Simulation summary

AgCdInSb2 (Cmc21) (+2% biaxial strain in the (001) plane) was studied in DFT-PBE, where its density of states N(E) averaged over approximately EF ± 0.2 eV equals 0.400 states/eV per atom, its energy relative to the unstrained structure equals 4.592 meV atom⁻¹ and its direction-averaged in-plane stress σip (positive for tension) equals 1.323 GPa.

Within DFT (LDA), hexagonal YRu3Si2 (P6/mmm) ((11-20) plane strained biaxially by -0.5%) is found to have a density of states N(E) averaged over approximately EF ± 0.2 eV of 0.897 states/eV per atom, an energy relative to the unstrained structure of 0.686 meV atom⁻¹ and a direction-averaged in-plane stress σip (positive for tension) of -1.663 GPa.

cubic ZrNi4Ag (F-43m) was studied in AM05, where its density of states N(E) averaged over approximately EF ± 0.2 eV equals 0.660 states/eV per atom.

Within DFT-PBEsol, a 2D form of WMoReS6 (uniaxial strain of +2.4% in the sheet plane, transverse to the shortest primitive vector, no Poisson relaxation) is found to have a density of states N(E) averaged over approximately EF ± 0.2 eV of 0.446 states/eV per atom, an energy relative to the unstrained structure of 4.742 meV atom⁻¹ and a 2D uniaxial stress σ (positive in tension) of 2.413 N/m.